DFT results

Nb$_{2}$MoGa$_{2}$(100) surface [P4/mbm], thickness t = 10.1 Å by hybrid DFT (HSE06) => E$_{vac}$ − E$_{F}$ 4.27 eV